Calculated properties

bimolecular gas-phase exchange RuCl4 + SiH2I2 → RuCl3I + SiH2ClI
functional: ωB97X-D3(BJ)
remark: a ground state's spin is unsure
Ru-Cl distance (reacting bond in the first reactant): 2.16 Å
Ru-Cl Mayer bond order (reacting bond in the first reactant): 1.10
Hirshfeld charge on the Ru in the first reactant: 0.51 e